GGA-PBEsol gives Fe2ZrSn2 in I4/mmm, No. 139 a volume of 18.1 Å³/atom.